1. hydroxyl-covered (0001) face of alpha-Al2O3 bearing 15.3 bridged OH groups per square nanometre, F atom (bonded to Ta; accepting an H bond from O; one of 5 alike) of intact adsorbed TaF5, coverage 0.73 per nm²: HSE06 ΔSCF on r2SCAN+rVV10 geometries (remark: its lab check passed, but had no case like this; a bond of the surface opens) core-level F 1s binding energy (from the vacuum level of the adsorbate-free surface, calibrated to one measured line) 690.19 eV
2. clean surface of InGaZnO4 in the amorphous phase, F atom (bonded to 2 Zn of the surface) of reacted F2 (split into F (on Ga and Zn) and F (on Zn)), coverage 0.86 per nm²: HSE06 ΔSCF on r2SCAN+rVV10 geometries (remark: its lab check passed, but had no case like this; one small patch, and a learned potential made the glass; other products may be lower) core-level F 1s binding energy (from the vacuum level of the adsorbate-free surface, calibrated to one measured line) 690.13 eV
3. clean Ru(0001) surface, F atom (bonded to 3 Ru of the surface; one of 2 alike) of reacted NF3 (split into N (on Ru) and 3 × F (on Ru)), coverage 0.99 per nm²: RPBE ΔSCF on r2SCAN+rVV10 geometries (remark: its lab check passed, but had no case like this; other products may be lower) core-level F 1s binding energy (from the Fermi level, calibrated to one measured line) 683.14 eV
4. SiO2 (amorphous, 4.1 surface OH per nm²), F atom (bonded to Si of the surface; one of 2 alike) of reacted NF3 (split into FNO (with O from the slab, with no bond to the surface) and 2 × F (on Si)), coverage 0.69 per nm²: PBEsol ΔSCF on r2SCAN+rVV10 geometries (remark: its lab check passed, but had no case like this; one small patch, and a learned potential made the glass; the surface is metastable, as it has a lower form; other products may be lower) core-level F 1s binding energy (from the vacuum level of the adsorbate-free surface, calibrated to one measured line) 692.68 eV